Computed values

| Crystal | Symmetry | System | Functional | Remark | Fermi contact hyperfine parameter a of ¹¹⁵In [MHz] | ¹¹⁵In dipolar hyperfine coupling T (A∥ = A_iso + 2T) [MHz] |
|---|---|---|---|---|---|---|
| InGaZnO₄ | P2/m | Tc at the Ga position, Ga and Zn ordered in rows, charge +1, spin 3/2, about Cs symmetry, nucleus: In with 6 O at 2.13 to 2.23 Å, 3.66 Å from the atom with the most spin, mean of 2 alike | r2SCAN on HSE06 geometries | the isotropic part lacks core polarization | 27.6 | 1.41 |
| zincblende InP | - | Ga substituting for P (Ga(P)), charge +3, spin 1/2, about Cs symmetry, nucleus: In with 4 P at 2.54 to 2.58 Å, 6.51 Å from the atom with the most spin, mean of 2 alike | r2SCAN on HSE06 geometries | this charge is never the stable one; the isotropic part lacks core polarization; in a test radical the isotropic part was over 25% off the all-electron value | 14.5 | 4.48 |
| c-In2O3 | - | Cd substituting for In (Cd(In)), charge +1, spin 1, on the In site with 6 O at a mean 2.19 Å, about C2 symmetry, nucleus: In with 6 O at 2.13 to 2.22 Å, 4.33 Å from the atom with the most spin, mean of 2 alike | r2SCAN on HSE06 geometries | a lower, rearranged state exists; the isotropic part lacks core polarization | -29.4 | 0.47 |